{"formula": "Na₄KI₅", "sg": "I4/mmm", "xc": "PET-MAD-S 1.6+D3(BJ) (machine-learned potential)", "atomic volume [Å³/atom]": 34.4}